In the lab, unstrained VO2 (phase not stated) shows a band gap of 0.61 eV (semiconducting phase, from analysis of transport data, electrical measurements). Calculations on paramontroseite vanadium dioxide [Pnma] ((010) plane strained biaxially by +2.4%, remaining dimensions unchanged) with PBEsol+U yield a computed band-gap energy of 0.00 eV.
With DFT-HSE06, we obtain for monoclinic Ca2Cd3Se6Sr [C2] a computed band-gap energy of 2.09 eV.
Experimentally, unstrained MgSe (zincblende, F-43m) has a band gap of 4.0 eV. With DFT-HSE06, we obtain for zincblende magnesium selenide ((001) in-plane biaxial strain of -0.8%) a computed band-gap energy of 3.65 eV.
With DFT-HSE06, we obtain for La3YBi4 [Cmmm] (+4.5% shear strain between [100] and [001]) a computed band-gap energy of 0.00 eV.
Calculations on rhombohedral copper chromium diselenide [R3m] with HSE12s yield a computed band-gap energy of 0.74 eV.
Calculations on orthorhombic La3O2Sn [Fmmm] with revTPSS yield a computed band-gap energy of 0.00 eV.
With DD-r2SCANH, we obtain for LiCd2InSe4 [I-42m] a computed band-gap energy of 2.56 eV.
Experiment gives SrTiO3 (perovskite) a band gap of 3.2 eV (indirect, approximate). Calculations on rhombohedral STO [R-3] with DFT-HSE06 yield a computed band-gap energy of 5.39 eV.
With DFT-PBEsol, we obtain for tetragonal B2CIr2La [I4/mmm] a computed band-gap energy of 0.00 eV.
Calculations on trigonal AsGa2N [P3m1] ((11-20) in-plane biaxial strain of +1.5%) with DFT-HSE06 yield a computed band-gap energy of 0.00 eV.
Calculations on tetragonal CdSnTe4Zn2 [I-4] (-1.5% uniaxial deformation along [001]) with DFT-HSE06 yield a computed band-gap energy of 0.89 eV.
Calculations on tetragonal Cd3Mg3Sn2Zn4 [I4/mmm] with WC yield a computed band-gap energy of 0.00 eV.
Calculations on trigonal HfS8Ti2Zr [P3m1] (-2% uniaxial deformation along [11-20]) with HISS yield a computed band-gap energy of 1.32 eV.
Calculations on tetragonal KP3 [I4/mcm] with DFT-HSE06 yield a computed band-gap energy of 1.41 eV.
Calculations on tetragonal Pb3Se4Zn [I-42m] (keeping the Hg3ZnSe4 lattice) with r2SCAN+rVV10+SOC yield a computed band-gap energy of 0.00 eV.
Calculations on NaLiH4O2BrI [Pm] (at 8 GPa) with DD-r2SCANH yield a computed band-gap energy of 6.95 eV.